Calculated properties

r2SCAN + transition-state theory run on low-density amorphous InGaZnO4 (5.24 g/cm³) with an O vacancy, S8 (168-atom structural model) (remark: a learned potential made the glass; not checked against measurements) finished: Arrhenius activation energy of the defect diffusivity (q = +2, 100–400 °C) = 1.64 eV, log10 D0 (cm²/s), q = +2, 100–400 °C = -0.9